DFT results

Cu2ZnSnS4(001) covered by BaTe(100), coincidence cell 2 by r2SCAN+rVV10 with HSE06 band edges -> valence band offset ΔEv (positive if lower in Cu2ZnSnS4) 0.256 eV, conduction band offset ΔEc (positive if lower in Cu2ZnSnS4) 0.970 eV
P63/mmc BN(0001) on P-3m1 CaCd2As2(0001) by r2SCAN+rVV10 with HSE06 band edges -> valence band offset ΔEv (positive if lower in CaCd2As2) -3.40 eV, conduction band offset ΔEc (positive if lower in CaCd2As2) 1.21 eV